Calculated properties

PET-MAD-S 1.6 (machine-learned potential) run on Sn₂Pb₃Si₃ (space group Cmm2), -0.5% (001) biaxial strain (remark: without LO-TO splitting) finished: highest optical phonon frequency at Γ = 399 cm⁻¹
optB88-vdW run on D022 HfAl₃ (remark: without LO-TO splitting) finished: highest optical phonon frequency at Γ = 313 cm⁻¹